Simulation summary

When Sb on N's site in Ba3Sr3Sb2N2 [P63/mmc] (in the growth that favours it most) is calculated with r²SCAN+rVV10 with HSE06 band edges (remark: further charges may be stable), the defect formation energy ΔH_D,q (q = +2, E_F = E_V) is 3.13 eV, the defect formation energy ΔH_D,q (q = +1, E_F = E_V) is 3.50 eV and the defect formation energy ΔH_D,q (q = 0, E_F = E_V) is 3.71 eV.
We ran r2SCAN meta-GGA on the (100) surface of LaIr2GaSi [P4/nmm] (ending in LaIr2GaSi over LaIr2GaSi) and found that its change in distance of the outermost La atoms from the slab midplane on relaxation is -0.03 angstrom, its change in distance of the outermost Ga atoms from the slab midplane on relaxation is 0.09 angstrom and its change in distance of the outermost Si atoms from the slab midplane on relaxation is 0.08 angstrom.
When a (111)-oriented antiperovskite Sr3SnO surface (terminated by half a layer of O over Sr3Sn) is calculated with r²SCAN+rVV10, the isotropic surface stress f (tensile positive) is -0.4 N/m.
We ran r2SCAN meta-GGA on the (0001) surface of lanthanum copper silicide (LaCuSi) [P63/mmc, #194] (terminated by half a layer of La over CuSi) and found that its change in distance of the outermost La atoms from the slab midplane on relaxation is -0.40 angstrom.